We ran r2SCAN on FrOsF6(11-20) (R-3) (12.1 Å film) and found that its electron affinity is 5.26 eV.
We ran mBEEF on the Y_Au defect (next to 10 Au and 2 Sn) in ζ′-Au5Sn (1 in 20) (remark: doubtful: it includes the strain energy of another functional's geometry) and found that its substitution energy is -2.53 eV.
We ran HSE06 on ordered Hg0.2Zn0.2Cd0.6S0.2Te0.8 (P1) (remark: doubtful: it includes the strain energy of another functional's geometry) and found that its energy of mixing from HgZn4STe4 and HgCd4STe4 in the I-4 structure is 2.228 meV/atom.
We ran PBEsol on KCaClBr2 (Cmcm) and found that its lowest optical phonon at the zone centre (negative if imaginary) is 38.78 cm⁻¹.